Ca2ZnSi2O7 [P-42_1m, No. 113], (110) surface plane, terminated by a half-occupied layer of Zn, with 2 O beneath, from the bulk band edges by DFT-HSE06 → electron affinity 1.38 eV
chalcopyrite MgSnAs2 [I-42d], (101) surface, ending in half a plane of As over Mg, As and Sn, from the bulk band edges by r²SCAN+rVV10 → electron affinity 3.74 eV
LaZn2PN4 [I-42m, No. 121], (101) surface plane, terminated by a half-occupied layer of La, with N beneath, from the bulk band edges by DFT-HSE06 → electron affinity 0.12 eV
ZnBeSe2 [Cm, No. 8], (11-3) surface plane, ZnBeSe-terminated, with Se beneath, from the bulk band edges by DFT-r2SCAN → electron affinity 2.85 eV
wolframite-type nickel molybdate, (010) surface plane, terminated by 2 O, with Ni beneath, from the bulk band edges by r²SCAN+U → electron affinity 4.32 eV
Ca3CoIrO6 [R-3c, No. 167], (01-12) surface plane, O-terminated, with Ca beneath, from the bulk band edges by DFT-r2SCAN → electron affinity 4.25 eV
CuInSeS [Cc, No. 9], (11-1) surface plane, Cu-terminated, with Se beneath, from the bulk band edges by DFT-HSE06 → electron affinity 4.77 eV
Cu2ZnSiTe2S2 [C2, No. 5], (110) surface plane, terminated by a half-occupied layer of Zn, with Te beneath, from the bulk band edges by DFT-r2SCAN → electron affinity 3.39 eV
K2NaInSb2 [Cmce, No. 64], (110) surface plane, K-terminated, with Sb and Na beneath, from the bulk band edges by DFT-HSE06 → electron affinity 2.61 eV
CrPS4 [C2/m], (001) surface, ending in 2 S over S, from the bulk band edges by DFT-HSE06 → electron affinity 4.46 eV
CuGa4AlTe8 [P-42m, No. 111], (001) surface plane, terminated by a half-occupied layer of Cu, with 2 Te beneath, from the bulk band edges by r²SCAN+rVV10 → electron affinity 4.49 eV
SrMnSbF [P4/nmm, No. 129], (101) surface plane, Sb-terminated, with MnF beneath, from the bulk band edges by DFT-HSE06 → electron affinity 3.47 eV
Ba3IrO6 [C2/m, No. 12], (11-1) surface plane, O-terminated, with BaIrO2 beneath, from the bulk band edges by DFT-HSE06 → electron affinity 2.68 eV
BaSF [C2/m, No. 12], (111) surface plane, SF-terminated, with 2 Ba beneath, from the bulk band edges by DFT-r2SCAN → electron affinity 1.73 eV
LiEu4(CN2)3I3 [P6_3/mmc, No. 194], (10-10) surface plane, I-terminated, with 2 Eu beneath, from the bulk band edges by DFT-HSE06 → electron affinity 0.90 eV
Sr2YAlS5 [Cmc21], (010) surface, ending in S over S, from the bulk band edges by DFT-HSE06 → electron affinity 4.22 eV